First-principles data

* tetragonal As2BaSc2(101) (I4/mmm, No. 139), t_film = 4.2 Å: GGA-PBEsol work function Φ 3.13 eV
* orthorhombic CGe3Si6 (Imm2, No. 44), neutral missing Ge atom (site 3 of 3), 50-site supercell, all Δμ = 0 relative to the elemental phases: GGA-PBEsol formation enthalpy 1.76 eV
* tetragonal AlAu4(001) (I4/m, No. 87), t_film = 9.5 Å: GGA-PBEsol density of states N(E) averaged over approximately EF ± 0.2 eV 0.362 states/eV per atom
* monoclinic ordered CaAl0.75Ga0.25AsO (Cm, No. 8): HSE volume 18.7 Å^3/atom
* cubic F6Fr2LuRb (Fm-3m, No. 225): vdW-DF2 theoretical minimum vertical band gap 4.902 eV
* cubic AgAuMg2(110) (Fm-3m, No. 225), t_film = 4.6 Å: r²SCAN work function Φ 3.82 eV
* K3Rb2AuO2Te (P-4m2): r2SCAN+rVV10 (remark: doubtful: it includes the strain energy of another functional's geometry) formation enthalpy -1.21 eV per atom
* monoclinic Ag2Pd5(001) (C2/c, No. 15), t_film = 3.6 Å: HSE work function Φ 4.55 eV
* V3Sn5Ge (C2): r²SCAN incompressibility 104 GPa
* FeCoNi2 (P-3m1), (11-20) surface, 6.2 Å film: HSE theoretical band-gap energy 0.00 eV
* orthorhombic CoTi(100) (Pnma, No. 62), t_film = 13.0 Å: GGA-PBEsol E_surf 2.53 J/m²
* orthorhombic I3In2Na(001) (Immm, No. 71), t_film = 14.3 Å: r²SCAN ionization potential (IP) 5.19 eV